First-principles data

compound  space group  case  method  result
Pd13Si2  P-1  (11-2) surface plane  the study of adsorption in BEEF-vdW (on RPBE's structures)  σ_BEEF-vdW(ΔE_ads(H)) 0.16 eV; σ_BEEF-vdW(ΔE_ads(O)) 0.30 eV; BEEF-vdW error estimate for the adsorption energy of hydrogen relative to that of oxygen 0.41 eV
Ag8Al8Cd15O32W  I-4  -  r2SCAN  E_form -1.62 eV/atom
AsCeO  I4/mmm  -  r2SCAN  mean atomic volume 19.7 Å³ per atom
Lu2O7Zr2  C2/m  -  r2SCAN  computed minimum direct band gap 4.82 eV
Ag16Ga15S24Te8Y  P1  -  r²SCANh  E_form -0.62 eV/atom
Cu2NiO6Te  Ibca  -  r²SCAN+U  D_calc 6.24 g/cm3; energy above the lowest-energy combination of other phases 12 meV/atom
Mg2O8Ti3  P63mc  -  HSE06  electron Fermi-surface complexity factor calculated with the HSE06 hybrid functional 4.2; minimum eigenvalue of the electron effective mass tensor at the HSE06 level 1.82 m₀; minimum same-k energy spacing from the lowest conduction band to the next near the conduction band minimum in HSE06 0.00 eV; assured HSE06 conduction-band complexity factor 4.1; assured DOS mass m_d* for electrons from HSE06 6.08 m₀; smallest HSE06 direct gap between the first and second conduction bands near the band edge (up to 5 eV) 0.00 eV
BaO3Rh  C2/m  -  r2SCAN  D_calc 6.85 g/cm3; energy above the lowest-energy combination of other phases -8 meV/atom; cohesion energy 5.06 eV/atom; N(E_F) 0.27 per eV per atom
Al5Fe6Ga  C2/m  (001) surface plane  r2SCAN  surface energy per unit area 1.86 J m⁻²
La4OZn2  I4/mmm  -  r²SCAN+rVV10  K_0 60 GPa
CuGaMg2S4  I-42m  -  HSEsol  net spin moment 0.00 μ_B/atom
In2SnTe  P-4m2  -  r2SCAN  mean atomic volume 36.6 Å³ per atom